First-principles data

With r2SCAN with hybrid band edges, we obtain for an Al₀.₆Si₀.₄O₁.₇/SiGe stack (remark: a learned potential made the glass; this method failed its lab check) a CBM of Al₀.₆Si₀.₄O₁.₇ relative to SiGe of 3.029 eV and a VBM of SiGe relative to Al₀.₆Si₀.₄O₁.₇ of 4.23 eV.
Calculations on Ni(001) on Mg-ended KMgF3(001) (cubic perovskite structure) with r2SCAN+rVV10 with HSE06 band edges yield a Schottky barrier Φn of 4.45 eV.
With r2SCAN with HSE06 band edges, we obtain for germanium(001) with a PtTe overlayer (remark: this method failed its lab check) a Schottky barrier Φn of 0.70 eV and a Schottky barrier Φp of -0.05 eV.
With r2SCAN+rVV10 with HSE06 band edges, we obtain for P63/mmc Ti2AlN(0001) on C2/c LiTa3O8(110) (remark: this method failed a lab check: a barrier's change between two metals on one substrate) a Schottky barrier Φn of 0.41 eV and a Schottky barrier Φp of 4.50 eV.
With r2SCAN with HSE06 band edges, we obtain for zinc telluride (001) with a TiPt₃ overlayer (remark: this method failed its lab check) a Schottky barrier Φn of 1.78 eV and a Schottky barrier Φp of 0.18 eV.
Experiment gives Au on SiC (4H) a Schottky barrier for electrons of 1.8 eV ((0001) face, as deposited, C-V). With r2SCAN+rVV10 with HSE06 band edges, we obtain for Au(001) on SiC(10−10) (4H structure) a Schottky barrier Φn of 1.77 eV.
With r2SCAN+rVV10 with HSE06 band edges, we obtain for tetragonal Mn₂Au(001) on cubic magnesium phosphide (110) (remark: this method failed a lab check: a barrier's change between two metals on one substrate) a Schottky barrier Φn of 0.14 eV and a Schottky barrier Φp of 2.09 eV.
With r2SCAN with HSE06 band edges, we obtain for germanium(111) with a Pt₃Sn overlayer (remark: this method failed its lab check) a Schottky barrier Φn of 0.79 eV and a Schottky barrier Φp of -0.14 eV.
Calculations on cubic LaPt₂(110) on cubic calcium fluoride (110) with r2SCAN+rVV10 with HSE06 band edges (remark: this method failed a lab check: a barrier's change between two metals on one substrate) yield a Schottky barrier Φn of 2.82 eV and a Schottky barrier Φp of 6.67 eV.
With r2SCAN+rVV10 with HSE06 band edges, we obtain for titanium nitride (001)/tantalum(V) nitride (110) (pseudobrookite type) a Schottky barrier Φn of 0.24 eV.
Calculations on F-terminated diamond(001) with a tungsten overlayer with r2SCAN with HSE06 band edges (remark: this method failed its lab check) yield a Schottky barrier Φn of 0.97 eV and a Schottky barrier Φp of 4.33 eV.
With r2SCAN+rVV10 with HSE06 band edges, we obtain for strontium(001)/lithium oxide (111) (antifluorite type) a Schottky barrier Φn of 3.19 eV.